Co(0001) bearing 4.8 terrace Cl per nm², etch step *CoCl + *Cl → CoCl2(g) (the Co is an adatom, and takes Cl from the terrace), periodic surface cell, 0.84 nm² in area; transition-state theory on rev-vdW-DF2//r²SCAN+rVV10 (remark: not checked against measurements; a lower path may exist; the products lie above the transition state; the saddle may be that of another motion); log10 of the barrier-crossing rate constant in s⁻¹ at 25 °C: 9.6; log10 of the barrier-crossing rate constant in s⁻¹ at 250 °C: 10.9; log10 of the barrier-crossing rate constant in s⁻¹ at 600 °C: 11.6
Ir(111) with a quarter monolayer of O adsorbed at fcc hollows in a (2×2) pattern, surface Ir atom (bonded to 9 Ir, and to S of the adsorbate; 1.0 Å below the adsorbate-free surface's top heavy atom) beside intact adsorbed SOCl2, coverage 0.98 × 10¹⁴ cm⁻²; RPBE ΔSCF on r²SCAN+rVV10 geometries (remark: at best metastable, as a reacted form is lower); Ir 4f7/2 binding energy (referenced to the Fermi level, calibrated to one measured line): 60.61 eV; Ir 4f7/2 core-level shift with respect to the substrate line: -0.20 eV
wurtzite GaN in P63mc, Ge on Ga's site next to Li on Ga's site, net spin 1 μB at charge 0 and 0 μB at charge -1; DD-r²SCAN (remark: the carrier changes its orbital on the way; from an extrapolated curve; such barriers missed their lab check, and real ones can be far lower); ΔEb for hole capture, q = -1 (classical, from potential energy curves along the configuration coordinate): 0.07 eV
β-phase Si3N4 (0001) surface with areal densities of 6.0 NH2/nm² and 6.0 NH/nm², band of the twist of NH2 bonded to two Si (mixed with the Mo-N stretch of N bonded to Mo and Si; one mode per cell) at the reacting site after the step N-H* + MoCl5 → N-MoCl4* + HCl, computational cell 1.5 nm² in area; r²SCAN+rVV10 (remark: not checked against measurements; other bonds also changed, which the equation doesn't show; the product may have lower forms); surface-normal component of the infrared intensity per cell: 65 km/mol
orthorhombic ZnMgO2 in No. 26, Ta_i defect, atomically ordered alloy; DD-RSH-CAM (remark: this charge state isn't settled); nearest-neighbor Ta-O distance (charge state +5): 1.97 angstrom; nearest-neighbor Ta-O distance (charge state +1): 1.92 angstrom
a Ge dangling bond (backed by two O and one Ge) near the interface of GeO2 on Ge(001) (model 2), 1.1 Å into the amorphous GeO2 from interface 1, total charge 0, reaction: Ge• + HCl → Ge-Cl + H; r²SCAN+rVV10 (remark: one path at one site in one model; may include a change elsewhere in the stack; not checked against measurements); reaction energy from isolated reactants to isolated products: 0.93 eV
ZrSiO4 in I41/amd, interstitial Li, in the lowest form on its migration path; DFT-PBEsol (remark: not checked against measurements); defect relaxation volume in charge state +1 at EF = E_VBM: 3.9 Å³; relaxation volume at charge +1, Fermi level at the bottom of the conduction band: 8.0 Å³
an O vacancy near the interface of SiO2 on the polar faces of Al0.25Ga0.75N, 1.1 Å into the amorphous SiO2 from interface 2, the N face, (000-1), of Al0.25Ga0.75N against SiO2, total charge +1, reaction: Si-H-Si → Si-Si + H on a nearby anion; HISS (remark: one path at one site in one model; not checked against measurements); forward barrier height: 2.98 eV; activation energy for the reverse reaction, Ea,r: 1.70 eV; energy difference between final and initial states, E_f − Ei: 1.28 eV
OH-terminated α-cristobalite SiO2(101) with 4.9 single Si-OH groups per nm², band of the antisymmetric C-H stretch of CH3 bonded to Hf (2 modes per cell) at the reacting site after the step O-H* + Hf(MeCp)2Me(OMe) → O-Hf(MeCp)2Me* + MeOH, computational cell 1.6 nm² in area; r²SCAN+rVV10 (remark: such values missed their lab check in r2SCAN+rVV10; the product may have lower forms); lowest harmonic normal-mode frequency within the band: 3064 cm^-1; ω_harm (highest mode of the band): 3082 cm^-1; ν̃_harm (E ⊥ surface): 3082 cm^-1; IR frequency in the harmonic approximation, with the E-field along the surface: 3067 cm^-1
tetragonal Al3Ru2 in No. 139, solute Ni atoms, rich limits from the elemental reference phases or the onset of spontaneous vacancy formation, neglecting secondary compound phases; DFT (r2SCAN) (remark: this method missed its lab check; this route is in doubt); activation energy for Ru-vacancy-mediated diffusion at equilibrium under Ru-rich conditions, referenced to the most stable site: 5.73 eV; Ru-rich equilibrium activation enthalpy of diffusion via V_Al, with its most stable site as the zero of energy: 2.96 eV; Al-rich equilibrium activation enthalpy of diffusion via V_Ru, with its most stable site as the zero of energy: 3.82 eV; activation energy for Al-vacancy-mediated diffusion at equilibrium under Al-rich conditions, referenced to the most stable site: 7.43 eV
zinc-blende GaAs in No. 216, (V_Ga–As_Ga) defect complex, charge -2, spin 1/2, about Cs symmetry, nucleus: As with 3 Ga at 2.43 to 2.44 Å, 7.84 Å from the atom with the most spin; PBEsol on HSE06 geometries (remark: the isotropic part lacks core polarization; in a test radical the isotropic part was over 25% off the all-electron value); isotropic hyperfine coupling to arsenic-75: 94.5 MHz; ⁷⁵As anisotropic hyperfine constant b (A∥ = a + 2b): 5.96 MHz
4H-SiC in P63mc, Al on Si's site next to Mg on Si's site, 4H polytype, charge -1, spin 1, on the hexagonal site of Si and the quasi-cubic site of Si, about Cs symmetry, nucleus: C with 3 Si at 1.86 to 1.87 Å and 1 Mg at 2.15 Å, 3.55 Å from the atom with the most spin; r²SCAN on HSE06 geometries; net spin within the atom's Voronoi cell: 0.473 electrons
tetragonal TiSrO3, Cr_Ti defect, charge 0, spin 1, about C1 symmetry, nucleus: O with 1 Cr at 1.80 Å, 1 Ti at 2.14 Å and 4 Sr at 2.71 to 2.80 Å, 1.8 Å from the atom with the most spin; PBEsol on HSE06 geometries (remark: some of the distortion may be the host's own); a_iso(¹⁷O): 2.01 MHz; ¹⁷O anisotropic hfi parameter (A∥ − a)/2: -6.59 MHz; CQ(¹⁷O): 2.85 MHz; net spin within the atom's Voronoi cell: 0.014 electrons
adlayer of CH3O on Al-terminated D023-ZrAl3(110), slab area 1.47 × 10⁻¹⁴ cm² per cell; optB88-vdW//rev-vdW-DF2 (remark: not checked against measurements); mean energy of formation per adspecies at a surface density of 0.7 nm⁻², relative to CH4(g), H2O(g) and H2(g): -0.77 eV; mean energy of formation per adspecies at a surface density of 2.7 nm⁻², relative to CH4(g), H2O(g) and H2(g): -0.71 eV; mean energy of formation per adspecies at a surface density of 4.1 nm⁻², relative to CH4(g), H2O(g) and H2(g): -0.62 eV; mean energy of formation per adspecies at a surface density of 5.4 nm⁻², relative to CH4(g), H2O(g) and H2(g): -0.53 eV
amorphous 3:2:1 indium-gallium-zinc oxide, Zn atom (neighbours O at 1.94, 1.99, 2.08 and 2.17 Å; H at 1.85 Å; nearest metal In at 3.08 Å; 1.85 Å from the defect) at interstitial H (charge -1; as H on metal; nearest metals Zn at 1.8 Å, In at 1.9 Å, Ga at 2.6 Å, Ga at 3.0 Å and In at 3.0 Å); LAK ΔSCF on r²SCAN geometries (remark: not checked against measurements; a learned potential made the glass; usually not the lowest form at this charge; without the cell's charged background, about 0.2 eV higher per unit of positive charge); Zn 2p chemical shift in binding energy, referenced to the average of all Zn sites in the defect-free film: -0.16 eV
the reactant complex of the gas-phase ligand exchange ReF6 + TiCl4 → ReClF5 + TiCl3F, doublet; PW6B95-D3(BJ)//ωB97X-D3(BJ) (remark: not checked against measurements; strong spin-orbit coupling is left out); ΔH(298 K) relative to separated reactants: -11.1 kJ mol⁻¹
amorphous In-Ga-Zn oxide (In:Ga:Zn = 2:1:3), O atom (bonded to 2 In and 2 Zn; 2.90 Å from the defect) at two interstitial H from a split H2 (charge 0; as one H on metal and a hydroxyl; the metals nearest to either H are Zn at 1.7 Å, Zn at 1.8 Å, Zn at 2.2 Å, In at 2.6 Å and In at 2.8 Å); HSE06 on r²SCAN geometries (remark: such values missed their lab check; a learned potential made the glass); oxygen-17 quadrupolar coupling C_Q: 1.29 MHz
bare MgO(100), ordered monolayer of the alcohol C10H5F17O (R-OH → RO* + H*, R = 1H,1H,2H,2H-perfluorodecyl, H* on a surface anion), 2.84 molecules per nm², 1 per cell; r²SCAN+rVV10 on rev-vdW-DF2 geometries (remark: this kind of calculation missed its lab check; such changes were mostly too negative; protons moved, so the layer isn't quite the equation's product); WF shift vs. uncoated substrate (flat-band vacuum-level step): 0.12 eV
2H-MoSe2, Ba_Mo defect; r²SCAN+rVV10 (remark: this charge state isn't settled); nearest-neighbor Ba-Se distance (charge state 0): 2.82 angstrom; Ba dopant offset from the lattice site at q = 0: 0.53 angstrom; nearest-neighbor Ba-Se distance (charge state -1): 2.85 angstrom; Ba dopant offset from the lattice site at q = -1: 0.36 angstrom; nearest-neighbor Ba-Se distance (charge state -2): 2.89 angstrom; Ba dopant offset from the lattice site at q = -2: 0.01 angstrom
Al(CH3)3 adsorbed on Al/Co-terminated CoAl(110) precovered with 3.3 PF3 per nm², 0.91 nm² cell; RPBE//rev-vdW-DF2 (remark: the same calculation in rev-vdW-DF2 missed its lab check on clean surfaces; it may split as it lands); adsorption energy, with more negative values meaning stronger binding: 0.94 eV
SiH2(GeH3)-GeH3 + HO2⁻ reaction in aqueous solution (Si–Ge bond oxidation, SiGe cluster model), without extra explicit H₂O, c(etchant) = 1 mol/L, stepwise oxidation route; B3LYP-D4/C-PCM (remark: this method missed its lab check; another path, with a much lower barrier, may be taken instead; with so few waters the barrier may be far off; ωB97M-V's barriers for Ge and SiGe are far above those from measured etch rates); Gibbs free energy increase at 25 °C between the two points that define the ωB97M-V barrier: 16.7 kJ mol⁻¹
amorphous 2:1:2 indium-gallium-zinc oxide, In atom (with a share of the trapped electrons; neighbours O at 2.22, 2.26, 2.32 and 2.35 Å; nearest metal Zn at 2.97 Å; 1.72 Å from the defect) at an O vacancy (charge 0; the missing O was bonded to 3 In and 1 Zn; nearest metals In at 1.7 Å, Zn at 1.8 Å, In at 2.1 Å, In at 2.6 Å and Zn at 3.5 Å); r²SCAN ΔSCF (remark: not checked against measurements; a learned potential made the glass); In 3d chemical shift in binding energy, referenced to the average of all In sites in the defect-free film: -0.08 eV
a single Ag adatom at a close-packed step of Al(100); transition-state theory on PBEsol with r²SCAN+rVV10's prefactor (remark: the same calculation in r2SCAN+rVV10 missed its lab check on barriers); rate constant k(25 °C) per path for terrace hops: 44 s⁻¹; rate constant k(100 °C) per path for terrace hops: 6600 s⁻¹; rate constant k(250 °C) per path for terrace hops: 2e+06 s⁻¹; rate constant k(400 °C) per path for terrace hops: 4.7e+07 s⁻¹
aqueous-phase Si–H scission of SiF3-H by the NH2O⁻ ion, 3 additional explicit H₂O, etchant at 1 mol L⁻¹, associative reaction path; LC-ωPBE-D3(BJ)/SMD//B3LYP-D4 (remark: this method missed its lab check); Gibbs energy of the fourth transition state relative to the separated reactants (Si-H breaks and H transfer, 25 °C): -38.9 kJ/mol; relative free energy of the product complex (PC) at 25 °C, with the sum of the isolated reactants set to zero: -151.6 kJ mol⁻¹